Simulation summary

According to r2SCAN on HSE06 geometries, the nitrogen–aluminum complex (N_i–Al_Ga) in α-GaN (charge 0, spin 1/2, about C1 symmetry, nucleus: N with 1 N at 1.36 Å, 1 Al at 1.85 Å and 1 Ga at 1.86 Å, part of the defect and with the most spin) (remark: in a test radical the isotropic part was over 25% off the all-electron value) has an a_iso(¹⁴N) of 38.4 MHz and a dipolar hyperfine coupling T of ¹⁴N (A∥ = A_iso + 2T) of 30.0 MHz. At the DD-PBE0 on HSE06 geometries level, the hydrogen–vacancy complex (H_i–V_B) in hexagonal BN (at the measured lattice, charge 0, spin 1, about C2v symmetry, nucleus: N with 3 B at 1.44 to 1.45 Å, 2.36 Å from the atom with the most spin, mean of 2 alike, the higher in isotropic coupling's size of 2 such) shows an a_iso(¹⁴N) of 6.97 MHz, a dipolar hyperfine coupling T of ¹⁴N (A∥ = A_iso + 2T) of 1.51 MHz and a Voronoi atomic spin population ρ of 0.046 electrons. At the DD-PBE0 on HSE06 geometries level, P on Al's site in wurtzite AlN in P63mc (charge +1, spin 1/2, about Cs symmetry, nucleus: N with 1 P at 1.75 Å and 3 Al at 1.93 to 1.98 Å, 1.75 Å from the atom with the most spin, mean of 2 alike) (remark: this charge is never the stable one) shows an a_iso(¹⁴N) of 55.7 MHz, a dipolar hyperfine coupling T of ¹⁴N (A∥ = A_iso + 2T) of 4.49 MHz, an e²Qq/h (¹⁴N) of 2.25 MHz and a Voronoi atomic spin population ρ of 0.110 electrons. According to r2SCAN on HSE06 geometries, the nitrogen–nitrogen complex (N_i–N_i) in monoclinic HfO2 (charge +1, spin 1/2, about C1 symmetry, nucleus: N with 1 N at 1.31 Å, 1 O at 1.44 Å and 3 Hf at 2.31 to 2.64 Å, part of the defect, 1.31 Å from the atom with the most spin) (remark: this charge is never the stable one; in a test radical the isotropic part was over 25% off the all-electron value) has an a_iso(¹⁴N) of 25.7 MHz and a dipolar hyperfine coupling T of ¹⁴N (A∥ = A_iso + 2T) of 17.1 MHz.